Calculated properties

According to r2SCAN+rVV10, the reaction Te-O + NH3 → Te-NH2 + H-O of one molecule with one Te-O bond in amorphous TeO2 (at one 1.99 Å bond picked as typical, with the attacked Te bonded to 4 O, and the leaving O to 2 Te at an angle of 123° to the bond) (remark: barely checked against measurements; a learned potential made the glass; probably about 0.2 eV too low, to judge by coupled cluster on molecules; the attacked bond doesn't fully break) has a TS energy (relative to the isolated molecule and bare glass) of 1.64 eV.
According to HSE06, barium replacing zirconium in m-zirconium oxide (total spin moment of 1 μB in the +1 charge state and 0 μB in the 0 charge state) (remark: the same atoms are lower as another defect; the host also self-traps holes; from an extrapolated curve; such barriers missed their lab check, and real ones can be far lower) has a classical activation energy for hole capture at charge 0, from the CC diagram of 0.04 eV and a Marcus hole-capture barrier, q = 0 of 0.06 eV.
According to B3LYP-D4/C-PCM with no outer waters, [WCl2(OH)3(H2O)]- (solvent: water) (S = 1 state in an octahedral environment) has a distance from the most positive H to its bonded O atom of 0.972 Å, a zero-point vibrational energy of 174.6 kJ/mol and a coordination number of W of 6.
According to optB88-vdW on rev-vdW-DF2 geometries, an ordered monolayer of the amine C18H39N (R-NH2 → RNH2*, R = octadecyl) on bare Mo2N(001) in its β phase (Γ = 5.54 molecules nm⁻², 1/cell) (remark: not checked against measurements; r2SCAN+rVV10's magnetism here may be an artefact; noisy by about 0.05 eV) has a work function of the unfunctionalized surface of 4.15 eV.
At the ωB97M(2) with measured sublimation enthalpies level, the reaction MoH2Cp2(g) + 1/3 NH3(g) → Mo(s) + 1/4 CH2CHCCH(g) + 3 CH3CCH(g) + 1/6 N2(g) (remark: the same calculation in ωB97M-V missed its lab check) shows a ΔH_298K for the reaction of 4.23 eV.
At the r2SCAN+rVV10 level, a single Ag adatom on Cu(110) under 1.5% of biaxial compression shows a shortest distance to an Cu atom at the most stable adsorption site of 2.59 Å, a z_ad − z_top(clean) at the lowest-energy site of 1.41 Å, a net Bader charge at the lowest-energy adsorption site of -0.07 e and an absolute Hirshfeld spin moment of the adatom at its most stable site of 0.00 Bohr magnetons.
According to rev-vdW-DF2, the reaction Hf(cyclo[CCHCHCHCH])(Cp)* → Hf(Cp)* + cyclo[CCHCHCHCH]* on Hf/N-terminated HfN(100) (remark: DFT didn't follow the whole path) has a r(Hf···C) of the scissile bond in the transition structure of 4.22 Å, a magnitude of the imaginary vibrational wavenumber at the saddle point, slab kept rigid of 51 cm^-1, a q_Bader(ads) at the TS of -1.01 e and a ΔZPE‡ (forward) of -0.02 eV.
According to optB88-vdW//rev-vdW-DF2, the reaction TiCpCl2* → TiCpCl* + Cl* on Si/Ti-terminated C54-TiSi2(131) (axes a < b < c) (remark: the same calculation in rev-vdW-DF2 missed its lab check) has an activation barrier relative to the adsorbed reactant of 0.56 eV.
At the DD-PBE0 on HSE06 geometries level, a defect pair of an oxygen-site vacancy and calcium replacing gallium in β-gallia (charge 0, spin 1/2, on the O site with 3 Ga at a mean 1.91 Å and the Ga site with 6 O at a mean 2.00 Å, about C1 symmetry, nucleus: O with 3 Ga at 1.85 to 1.97 Å, 1.85 Å from the atom with the most spin) (remark: this charge is never the stable one) shows an isotropic ¹⁷O hyperfine constant A_iso of -60.1 MHz, a ¹⁷O anisotropic HFCC A_aniso (A∥ = A_iso + 2A_aniso) of -11.3 MHz, a nuclear quadrupole coupling constant of ¹⁷O of 6.55 MHz and a net unpaired spin inside the atomic Voronoi polyhedron of 0.070 electrons.
According to PBEsol on r2SCAN+rVV10 geometries, rutile TiO2 with 2 In for Ti and 1 Mo for Ti in 16 formula units (lowest arrangement found, stress-free, space group P1, the ideal rutile cell's axes a ≤ b) (remark: not checked against measurements; the rutile cell can't hold a distortion that may lower it) has an a-axis Born effective charge averaged over the Ti atoms of 5.90 e, a site-averaged b-axis Born effective charge of titanium of 5.89 e, an average Born effective charge of Ti along the c axis of 7.13 e, an a-axis Born effective charge averaged over the In atoms of 3.93 e, a site-averaged b-axis Born effective charge of indium of 3.89 e and an average Born effective charge of In along the c axis of 3.96 e.
According to LAK on r2SCAN geometries, an O atom (neighbours Ga at 1.86 Å (which has 4 O), Ga at 1.98 Å (5 O), In at 2.18 Å (6 O), In at 2.26 Å (5 O); 3.97 Å from the defect) at an O vacancy (charge 0; the missing O was bonded to 2 In and 1 Ga; nearest metals In at 1.7 Å, In at 1.9 Å, Ga at 2.6 Å, Ga at 3.1 Å and Ga at 3.4 Å) in a-InGaZnO (In:Ga:Zn = 3:2:1) (remark: such values missed their lab check; a learned potential made the glass) has a nuclear quadrupole coupling constant C_Q of ¹⁷O of -1.98 MHz and an EFG asymmetry parameter η of 0.58.
According to RPBE, an ordered alloy formed by replacing 1 out of every 16 Ge atoms with O in Ge (germanium) (Fd-3m, no. 227) (charge-neutral Ge15O supercell, space group Imm2, [111] tensile loading, all other stresses zero) (remark: the cell distorts with no load, and only one orientation of that was followed) has a tensile Cauchy stress σ at a strain of 15% of 8.15 GPa, a tensile Cauchy stress σ at a strain of 17.5% of 8.30 GPa and a tensile Cauchy stress σ at a strain of 20% of 8.01 GPa.
According to PBEsol (partly with r2SCAN force constants) + T-matrix and Boltzmann transport, an interstitial titanium atom in c-boron monoarsenide (1 × 10^20 defects per cm^3, each with charge +1 and 3 unpaired electrons, no phonon scattering by free carriers) (remark: the same calculation in r2SCAN missed its lab check on dopants that give free carriers; leaves out scattering by the defect's spin or reorientation) has a lattice thermal conductivity κ_L at 200 K of 196 W/m·K, a lattice thermal conductivity κ_L at 400 K of 105 W/m·K and a lattice thermal conductivity κ_L at 600 K of 80.0 W/m·K.
According to rev-vdW-DF2//r2SCAN+rVV10, the reaction Mn(N2H4)2* + 2 Cl* → Mn vacancy + MnCl2(N2H4)2(g) at a top Mn atom (originally bonded to 5 Cl) on MnCl2(10-14) (1.58 nm² slab cell) (remark: not checked against measurements) has a desorption energy of the volatile etch product of 2.62 eV.
According to DD-r2SCAN, O on Si's site in diamond cubic Si (Fd-3m) (net spin 0 μB at charge 0 and 1 μB at charge -1) (remark: it has rearranged away from the named sites; such barriers missed their lab check, and real ones can be far lower) has a classical e⁻ capture barrier (CCD curve crossing, q_initial = 0) of 0.06 eV, an electron capture barrier from Marcus theory (initial charge state 0) of 0.08 eV and a Marcus hole-capture barrier, q = -1 of 0.83 eV.
At the PBEsol level, S on O's site next to a vacancy of O in alpha-quartz GeO2 (P3121) (in the lowest form on its migration path) (remark: a rival form or path lies close; depends on the cell's size; not checked against measurements) shows an algebraically smallest eigenvalue of P_ij, the elastic dipole tensor, in the +2 charge state with E_F at the valence-band edge (positive if the crystal expands) of -7.3 eV, a middle of the three eigenvalues of the elastic dipole P, charge state q = +2, Fermi level pinned at the VBM, P > 0 for expansion of 2.0 eV and a most positive principal value of the elastic dipole tensor for charge state +2, Fermi level pinned at the VBM (positive for an expansive defect) of 7.3 eV.
At the r2SCAN level, a Zn atom (bonded to 4 O; 3.89 Å from the defect) at interstitial H (charge +1; as a hydroxyl; nearest metals Ga at 2.4 Å, Zn at 2.7 Å, Ga at 2.8 Å, Zn at 2.8 Å and Ga at 3.4 Å) in amorphous GaZnO_x (Ga/Zn = 1/1) (remark: not checked against measurements; a learned potential made the glass; without the cell's charged background, about 0.2 eV higher per unit of positive charge; with the core hole its sign may differ) shows an initial-state Zn 1s binding energy relative to the average for zinc in the defect-free film of 0.52 eV and an initial-state Zn 1s core-level binding energy shift relative to the same atom in the defect-free structure of 0.22 eV.
At the r2SCAN+rVV10 level, the ligand transfer F* + SnCl2 → Cl* + SnFCl, which hands Cl to a top Li atom (originally bonded to 5 F) on LiF(100) (1.18 nm² slab cell) (remark: this method missed its lab check on barriers; no saddle was found; the product has a lower form) shows an E_a from the adsorbed state of 3.28 eV.
At the LAK on r2SCAN geometries level, a Ga atom (bonded to 4 O; 2.89 Å from the defect) at interstitial H (charge -1; as a hydroxyl; nearest metals Ga at 2.5 Å, Ga at 2.5 Å, Ga at 2.6 Å, Ga at 2.6 Å and Ga at 2.9 Å) in amorphous In-Ga oxide (In:Ga = 1:5) (remark: such values missed their lab check; a learned potential made the glass; metals trap two of the electrons, and in HSE06 such forms are almost never as stable as charge +1; includes a lasting rearrangement of the glass) shows a ⁷¹Ga quadrupole coupling constant (C_Q) of -28.2 MHz.
At the PBEsol on HSE06 geometries level, a defect pair of zinc replacing tin and niobium replacing tin in rutile stannic oxide (charge +1, spin 1, about C1 symmetry, nucleus: Nb with 6 O at 1.83 to 2.10 Å, part of the defect, 4.89 Å from the atom with the most spin) (remark: transition-metal guests' couplings missed their lab check; not a gapped ground state in this method) shows an isotropic hyperfine parameter a(⁹³Nb) of -1.30 MHz and an anisotropic hyperfine constant b of ⁹³Nb (A∥ = a + 2b) of 0.13 MHz.
At the PBEsol ΔSCF on r2SCAN+rVV10 geometries level, a C atom (in C3H10NOSn; bonded to 3 H and Sn) of the adsorbed product of the step O-SnMe(NMe2)2* + H2O → O-SnMe(NMe2)(OH)* + HNMe2 (earlier: SnMe(NMe2)3 binds at O-H and loses NMe2 as HNMe2) on hydroxyl-terminated wurtzite ZnO(0001) with bridging OH at a surface density of 5.6 nm⁻² (adsorbed at an areal density of 0.92/nm²) (remark: its lab check passed, but had no case like this; the slab has an unscreened polarization field; the slab's own field lowers the top's lines by roughly 0.2 eV against the substrate's; the product may have lower forms) shows a C 1s core-level binding energy (CLBE, from the surface's pre-adsorption vacuum level, aligned to one measured peak) of 287.83 eV.
At the r2SCAN level, the recoil ejection of As from the surface of adsorbate-free In0.5Ga0.5As(110) (kick 25° from the outward normal at a random open azimuth to the As atom, which has 2 As-In and 1 As-Ga bonds to the surface and is outermost, 1.46 nm² cell at 0 K) shows a mean length of its As-In bonds to the surface before the kick of 2.63 Å, an interatomic distance in the As–Ga bond to the surface before momentum transfer of 2.43 Å, a q_Bader of the kicked As (before the kick) of -0.64 e, an average Bader charge on the bonded Ga neighbours prior to recoil of 0.64 e and an average Bader charge on the bonded In neighbours prior to recoil of 0.74 e.
At the r2SCAN with HSE06 band edges level, an interstitial molybdenum atom in cubic scandium(III) oxide (Ia-3, no. 206) (remark: a lower state may be missing; less sure for a partly filled d or f shell; an unsure finite-size correction; the host's gap may be too narrow) shows a (+6/+5) defect level above the top of the valence band of 0.94 eV, a (+6/+5) defect level below the bottom of the conduction band of 4.75 eV, a (+5/+4) defect level above the top of the valence band of 1.31 eV, a (+5/+4) defect level below the bottom of the conduction band of 4.38 eV, a (+4/+3) defect level above the top of the valence band of 1.63 eV and a (+4/+3) defect level below the bottom of the conduction band of 4.07 eV.
According to RPBE at r2SCAN's lattice, a defect pair of titanium replacing hafnium and phosphorus replacing silicon in hafnon (hafnium orthosilicate) (charge -1, Cs symmetry, local vibrational mode: the only one, mainly a stretch of O-P) (remark: its lab check passed, but had no case like this; may lie within the host's longitudinal optical band) has a wave number within the harmonic approximation of 1141 cm^-1.
At the PBEsol on HSE06 geometries level, selenium on a lattice site in diamond (carbon) (charge -1, spin 1/2, about Cs symmetry, nucleus: C with 3 C at 1.51 to 1.52 Å and 1 Se at 1.87 Å, 1.87 Å from the atom with the most spin, the lower in isotropic coupling's size of 2 such) (remark: this charge is never the stable one; probably depends on the cell's size) shows an isotropic ¹³C hyperfine coupling constant of 109 MHz, a dipolar part of the ¹³C hyperfine interaction, (A∥ − A_iso)/2 of 5.57 MHz and a net unpaired spin inside the atomic Voronoi polyhedron of 0.063 electrons.
At the HSE06 level, interstitial N near the interface of SiO2 on Si3N4 (1.2 Å into the amorphous SiO2 from interface 1, bonded to 1 N at charge +3, bonded to 3 Si at charge -3) (remark: one site in one model; its rebonding leaves an atom further out short of a bond) shows a net spin moment of the cell at charge +2 of 1 Bohr magnetons, a nearest-neighbour distance of the N atom (N–N), q = +2 of 1.177 Å, a partial charge of the nitrogen atom from intrinsic atomic orbitals, charge state +2 of 0.07 e and a highest Hirshfeld atomic spin density, on N, q = +2 of 0.67 Bohr magnetons.
At the r2SCAN ΔSCF on r2SCAN+rVV10 geometries level, a Si atom (in C6H18SbSi2Zn; bonded to 3 C and Sb; one of 2 alike) of the adsorbed product of the step O-ZnCl* + Sb(SiMe3)3 → O-Zn(Sb(SiMe3)2)* + SiMe3Cl (earlier: ZnCl2 binds at O-H and loses Cl as HCl) on α-cristobalite SiO2(101) slab with single (Q3) silanols at a coverage of 4.9 nm⁻² (adsorbed at an areal density of 0.61/nm²) (remark: its lab check passed, but had no case like this; the product may have lower forms) shows an initial-state term of ΔE_B(Si 2p3/2) relative to the substrate line of -2.10 eV.
At the HSE06 level, a defect pair of an interstitial lithium atom and manganese replacing gallium in GaN (gallium(III) nitride) (charge 0, spin 5/2, about Cs symmetry, nucleus: Ga with 4 N at 1.93 to 1.96 Å, 3.14 Å from the atom with the most spin, mean of 2 alike) (remark: the isotropic part lacks core polarization) shows a ⁶⁹Ga isotropic hyperfine coupling of 6.62 MHz and an anisotropic part (A∥ − a_iso)/2 of the ⁶⁹Ga hyperfine interaction of 0.59 MHz.
At the G0W0@ωB97X-D3(BJ)//ωB97X-D3(BJ) level, gaseous ZrHF (name: fluorohydridozirconium) (remark: not checked against measurements) shows a binding energy of occupied level 7 counted down from the HOMO, degenerate levels counted once of 36.5 eV, a binding energy of occupied level 8 counted down from the HOMO, degenerate levels counted once of 37.8 eV and a binding energy of occupied level 9 counted down from the HOMO, degenerate levels counted once of 38.7 eV.
At the PBEsol (partly with r2SCAN force constants) + T-matrix and Boltzmann transport level, V on Ga's site in ZnInGaO4 (R3m) (ordered model, charge +2, no free-carrier scattering, 1e20 defects/cm³) (remark: the same calculation in r2SCAN missed its lab check on dopants that give free carriers; the defect's scattering is probably a little low; the real, disordered material conducts heat much less well) shows an average phonon-defect scattering rate at 0.5 THz due to force-constant changes only of 0.011 ns⁻¹.
At the rev-vdW-DF2 level, Sc in place of one Al atom 2.9 Å below the Al-terminated NiAl(100) surface shows a vertical position of Sc above the clean surface's outermost atoms of -2.80 Å, a deviation of the scandium atom from the regular lattice position of 0.05 Å, a shortest Sc–Ni distance of 2.58 Å, a shortest Sc–Al distance of 2.89 Å, a net charge on scandium (Bader partitioning) of 1.34 e and a maximum displacement of the host atoms of 0.15 Å.
At the r2SCAN with HSE06 band edges + a hydrogenic model with r2SCAN's band mass level, C on As's site in luzonite Ga3AlAs4 (P-43m) (an ordered alloy) (remark: this method missed its lab check) shows a (0/−1) defect level above the top of the valence band of 0.04 eV and a (0/−1) defect level below the bottom of the conduction band of 1.63 eV.